DFT results

compound	space group	system	method	remark	surface energy [J/m²]
YNbN2 (110) surface	Pnma	-	r2SCAN	-	1.78
Ba3Ag4Sn4	Immm	(121) surface	r2SCAN	-	0.58
LaPdIn4 (112) surface	Cmcm	-	RPBE	-	0.56
Gd2Ni2Zn (201) surface	P4/mbm	-	r2SCAN	-	1.13
InAsSe (170) surface	Cmcm	-	r²SCAN+rVV10	-	0.11
Hf2O (011) surface	Pnnm	-	r2SCAN	-	1.95
MnFeB3 (131) surface	Cmcm	-	r2SCAN	-	1.87
Lu7Bi8MnO32 (100) surface	C2	-	r2SCAN	-	1.00
K2CdTe2 (010) surface	Ibam	-	r²SCAN+rVV10	-	0.22
Na3SbTe3 (221) surface	P213	-	r²SCAN+rVV10	may be polar	0.38
LiCuGa2S4 (102) surface	I-4	-	r²SCAN+rVV10	-	0.76
La3Pd2Tl3 (20-21) surface	P-62m	-	r²SCAN+rVV10	-	1.03